Relaxed structures from a DFT study of a Si dangling bond (backed by two Si and one Ge, a centre of the Pb family) near the interface of SiO2 on Si0.5Ge0.5(001) strained to Si

They can include metastable forms and reference structures, such as a clean host or a free molecule. Learned potentials proposed many of the starting structures, and made any amorphous part.

A reaction's end (ClGe44H6O69Si89, net moment 1 μB), relaxed in HSE06:
209
Lattice="10.8886 0 0 0 10.8886 0 0.5626 0.159 30.5215" pbc="T T T"
O 2.88 8.143 0.157
O 8.383 2.661 0.273
Si 4.41 4.146 0.634
Si 1.711 7.069 0.604
Si 3.945 9.306 0.646
Si 1.329 1.212 0.713
Si 7.29 1.533 0.773
Si 7.519 7.336 0.775
Si 9.155 9.095 0.751
Si 9.455 3.768 0.859
Si 2.819 5.388 1.881
Si 8.32 5.482 2.01
Ge 0.149 8.217 1.97
Ge 5.636 8.213 1.951
Si 2.81 10.851 2.019
Ge 5.723 2.786 2.053
Si 8.288 10.808 2.118
Ge 0.121 2.612 2.18
Ge 4.218 6.754 3.316
Ge 4.22 1.373 3.361
Si 1.548 4.069 3.394
Ge 9.722 6.78 3.434
Si 1.495 9.533 3.444
Si 7.025 4.146 3.478
Si 6.892 9.541 3.484
Ge 9.628 1.25 3.562
Si 2.885 8.16 4.748
Si 2.896 2.754 4.788
Ge 0.182 5.381 4.848
Ge 5.563 5.421 4.837
Si 8.314 8.182 4.793
Si 8.327 2.751 4.853
Ge 0.15 10.794 4.935
Ge 5.54 10.884 4.866
Ge 1.556 1.373 6.221
Ge 6.97 1.379 6.244
Si 4.197 4.071 6.235
Ge 1.577 6.799 6.215
Ge 6.984 6.814 6.22
Si 4.165 9.497 6.214
Si 9.67 4.055 6.251
Si 9.613 9.471 6.273
Ge 5.588 2.76 7.648
Si 2.874 5.404 7.641
Si 8.309 5.395 7.611
Ge 0.153 8.155 7.634
Ge 5.583 8.199 7.629
Si 2.851 10.842 7.614
Si 8.294 10.852 7.641
Ge 0.165 2.734 7.659
Ge 4.184 1.347 9.008
Si 6.989 4.084 9.043
Ge 9.655 6.752 9.024
Si 1.522 9.518 9.025
Si 6.954 9.536 9.048
Ge 9.64 1.341 9.055
Si 1.55 4.07 9.053
Ge 4.209 6.792 9.052
Si 2.887 2.73 10.44
Si 2.855 8.199 10.43
Si 8.304 8.156 10.385
Ge 5.557 10.882 10.438
Si 8.306 2.749 10.453
Ge 5.604 5.396 10.461
Ge 11.04 5.377 10.453
Ge 11.043 10.837 10.451
Ge 1.55 6.781 11.839
Si 9.62 9.471 11.781
Si 4.166 9.557 11.831
Ge 1.568 1.341 11.852
Ge 6.921 1.397 11.857
Si 4.222 4.047 11.86
Si 9.659 4.057 11.866
Ge 7.01 6.795 11.851
Si 8.241 10.791 13.125
Ge 11.059 2.716 13.245
Si 2.921 5.409 13.237
Ge 10.966 8.125 13.202
Ge 5.581 8.24 13.177
Si 8.336 5.399 13.275
Si 2.871 10.856 13.313
Ge 5.557 2.762 13.369
Ge 9.599 1.229 14.481
Si 1.559 4.1 14.61
Ge 4.286 6.839 14.616
Si 1.464 9.442 14.571
Si 6.927 9.546 14.592
Si 7.007 4.13 14.723
Ge 9.618 6.8 14.728
Ge 4.13 1.387 14.809
Si 8.331 2.614 15.929
Si 10.935 10.729 15.86
Si 2.79 8.119 15.96
Ge 11.098 5.391 16.056
Ge 5.835 5.701 16.113
Si 8.232 8.263 16.052
Si 2.966 3.022 16.176
O 1.031 0.923 16.583
Ge 5.174 0.424 16.794
Si 10.008 3.629 17.18
Si 4.251 4.566 17.33
Si 9.443 9.733 17.341
Si 1.832 6.52 17.388
Si 7.338 1.169 17.494
Si 3.904 9.426 17.507
Si 0.737 2.058 17.701
O 2.212 2.74 17.659
H 4.436 1.403 17.765
Ge 7.008 7.146 17.771
O 3.092 5.601 17.893
O 8.416 10.895 17.899
H 9.548 4.061 18.509
O 5.094 3.925 18.567
O 10.01 8.902 18.631
O 1.113 7.124 18.71
O 7.007 2.057 18.824
Si 5.416 8.471 18.93
Cl 2.526 10.142 18.885
O 11.119 1.329 19.051
Si 6.367 3.416 19.415
Si 10.673 7.659 19.439
O 7.557 4.513 19.509
O 9.63 6.413 19.546
Si 8.049 6.049 19.707
O 5.94 9.82 19.737
O 4.886 7.451 20.105
Si 10.875 1.311 20.641
O 5.802 3.141 20.883
O 11.1 8.201 20.897
O 9.296 1.229 21.026
O 0.631 2.666 21.198
Si 5.634 10.408 21.223
O 0.67 10.853 21.243
O 4.659 0.8 21.28
O 7.745 6.385 21.277
O 3.229 2.955 21.549
Si 4.699 2.349 21.743
Si 4.611 7.664 21.69
O 7.031 10.89 21.847
O 1.598 4.993 21.921
Si 10.939 9.488 21.857
O 3.08 7.262 21.997
Si 8.582 0.256 22.117
Si 1.762 3.374 22.091
O 4.929 9.21 22.059
O 9.351 9.723 22.087
O 5.559 6.719 22.584
Si 7.054 6.135 22.726
Si 2.344 6.096 22.834
O 7.007 4.568 23.155
O 5.219 2.537 23.266
O 0.774 9.211 23.263
O 8.738 0.922 23.571
O 1.486 2.863 23.594
O 3.468 5.259 23.639
O 1.355 6.749 23.922
O 7.793 6.962 23.901
Si 6.216 3.504 24.099
H 1.952 3.258 24.335
Si 0.698 8.124 24.448
O 10.071 7.804 24.829
O 7.217 2.559 24.938
Si 8.098 1.206 25.014
O 5.346 4.356 25.166
Si 3.931 5.117 25.166
Si 8.64 7.241 25.246
O 7.196 10.812 25.462
O 1.447 8.701 25.736
O 2.76 4.204 25.828
O 4.061 6.564 25.85
O 9.331 1.457 26.026
O 8.791 5.837 26.052
O 7.975 8.375 26.199
O 5.457 8.822 26.224
Si 6.894 9.555 26.444
H 2.889 10.651 26.443
O 0.789 2.668 26.678
Si 4.562 7.659 26.929
Si 2.187 9.466 26.947
Si 2.059 3.555 27.128
Si 10.179 2.232 27.151
O 9.402 3.617 27.505
Si 9.013 5.195 27.518
O 3.271 8.404 27.561
O 3.158 2.623 27.851
O 5.332 4.156 27.932
O 6.917 10.166 27.949
O 5.43 6.837 28.033
O 1.642 4.758 28.107
O 1.1 9.941 28.051
O 10.218 6.032 28.234
O 5.409 1.46 28.279
O 7.635 5.364 28.338
O 10.364 1.171 28.368
Si 4.603 2.834 28.533
Si 6.052 5.455 28.605
Si 6.175 0.235 29.019
Si 0.614 5.521 29.082
Si 11.036 10.754 29.071
O 9.932 9.738 29.697
O 1.446 6.703 29.802
H 7.785 7.256 29.868
O 5.113 10.227 29.851
O 7.266 0.913 29.989
O 4.438 3.15 30.113
O 10.938 4.467 30.153
O 5.783 5.385 30.209
H 2.501 2.261 30.252
O 0.972 0.326 30.376
